formula	symmetry	method	remark	energy relative to the composition-weighted average of CaO3 and CaS3 in their Aea2 forms [meV/atom]
orthorhombic CaSO2	Aea2	LDA	doubtful: the cell and its end members may not have kept one structure	-552.7
monoclinic Ca2S3O3	C2	PBEsol	doubtful: the cell and its end members may not have kept one structure	-221.2